First-principles data

Compound  Symmetry  System  Theory  Remark  Valence band maximum below the vacuum level [eV]
monoclinic Ca<sub>2</sub>V<sub>3</sub>O<sub>8</sub> (1 1 0)  C2/m  top layer O, then O and CaV, from the bulk band edges  r2SCAN+U  -  4.88
hexagonal Er<sub>3</sub>CuSiS<sub>7</sub> (11-20)  P6<sub>3</sub>  top layer Er, then ErS, from the bulk band edges  HSE06 hybrid DFT  4f levels left out  5.07
orthorhombic MnFeO(BO<sub>3</sub>)  Pnma  (1 1 0) slab, top layer half a plane of O, then O, from the bulk band edges  r2SCAN+U  -  4.70
monoclinic CuNiF<sub>4</sub> (1 0 0)  P2<sub>1</sub>/c  top layer F, then Cu, from the bulk band edges  r2SCAN+U  -  6.67
GaAl4P5  Imm2  (010) surface, ending in GaP over AlP, from the bulk band edges  r2SCAN meta-GGA  -  5.93
Sr2SiO3Cl2  I4/m  (101) surface, ending in half a plane of Cl over Sr, OCl, Sr, Cl, O, half a plane of Cl and SrSi, from the bulk band edges  r2SCAN meta-GGA  -  7.78
rhombohedral Tl<sub>2</sub>Pb(SeO<sub>4</sub>)<sub>2</sub> (11-20)  R-3m  top layer 2 O, then Tl<sub>2</sub>PbSe<sub>2</sub>O<sub>4</sub>, from the bulk band edges  r2SCAN+rVV10  -  7.18
Sm(NH2SO3)3·H2O  P-1  (100) surface, ending in half a plane of O over O, from the bulk band edges  HSE06 hybrid DFT  4f levels left out  8.81